Calculated properties

rev-vdW-DF2 predicts that the reaction SiH2SiH2* → 2 SiH2* on Si/Ti-terminated C54-TiSi2(131) (axes a < b < c) (remark: this method missed its lab check; the saddle has no imaginary mode on a rigid slab; the barrier may be too low, as DFT didn't follow the whole path) has an activation barrier relative to the adsorbed reactant of 0.19 eV. RPBE//rev-vdW-DF2 gives the reaction CN* → C* + N* on Al-terminated θ-CuAl2(001) (remark: the surface itself rearranges) an activation barrier relative to the adsorbed reactant of 1.71 eV. r²SCAN+rVV10//rev-vdW-DF2 predicts that cyclo[C(CH3)CH2CH2CH2CH]* → cyclo[C(CH3)CH2CH2CHCH]* + H* on Ir(211) (remark: the same calculation in rev-vdW-DF2 missed its lab check) has an activation barrier relative to the adsorbed reactant of 0.26 eV and a transition-state energy relative to the gas-phase reactant of -2.39 eV. RPBE//rev-vdW-DF2 gives the loss of one H atom from adsorbed CH2OH to the Ni(111) surface, leaving HCHO* and H* an activation barrier relative to the adsorbed reactant of 0.75 eV. r²SCAN+rVV10//rev-vdW-DF2 gives the reaction Mo(C6H6)* → Mo(cyclo[CCHCHCHCHCH])* + H* on Mo(110) (remark: the same calculation in rev-vdW-DF2 missed its lab check) an activation barrier relative to the adsorbed reactant of 0.96 eV. r²SCAN+rVV10//rev-vdW-DF2 predicts that the reaction AlCpCl2* → AlCl2* + (Cp)* on Al/Ir-terminated IrAl(110) (remark: the same calculation in rev-vdW-DF2 missed its lab check) has an activation barrier relative to the adsorbed reactant of 1.05 eV and a transition-state energy relative to the gas-phase reactant of -2.51 eV. optB88-vdW//rev-vdW-DF2 gives the reaction Rh(Me-amd)* → Rh* + Me-amd* on Rh(111) (Me-amd: N,N'-dimethylacetamidinate) (remark: the same calculation in rev-vdW-DF2 missed its lab check; the saddle has no imaginary mode on a rigid slab) an activation barrier relative to the adsorbed reactant of 0.10 eV. r²SCAN+rVV10//rev-vdW-DF2 gives the splitting of surface-bound C2H4 into 2 surface-bound CH2 fragments on aluminum-terminated RuAl(100) (remark: the same calculation in rev-vdW-DF2 missed its lab check) an activation barrier relative to the adsorbed reactant of 2.28 eV and a transition-state energy relative to the gas-phase reactant of 1.46 eV. optB88-vdW//rev-vdW-DF2 gives the loss of one H atom from adsorbed CH3CH(CH3)OH to the Ru(0001) surface, leaving CH3C(CH3)OH* and H* (remark: the same calculation in rev-vdW-DF2 missed its lab check) an activation barrier relative to the adsorbed reactant of 0.92 eV and a transition-state energy relative to the gas-phase reactant of -0.05 eV. optB88-vdW//rev-vdW-DF2 predicts that the surface reaction CH2OH* → HCHO* + H* on the Si-terminated IrSi(011) surface (axes b < a < c) (remark: the same calculation in rev-vdW-DF2 missed its lab check) has an activation barrier relative to the adsorbed reactant of 0.51 eV. RPBE//rev-vdW-DF2 predicts that H2* dissociation to 2 H* on Pt(111) (remark: the path may rise further; probably too high; it probably has a faster way to split; only an estimate, as no saddle converged) has an activation barrier relative to the adsorbed reactant of 0.12 eV and a transition-state energy relative to the gas-phase reactant of 0.16 eV. rev-vdW-DF2 gives the dissociation of adsorbed CH2C(C)CH into adsorbed CH2CC and adsorbed CH on the Ru/Si-terminated (110) surface of CsCl-type RuSi (remark: this method missed its lab check) an activation barrier relative to the adsorbed reactant of 0.85 eV.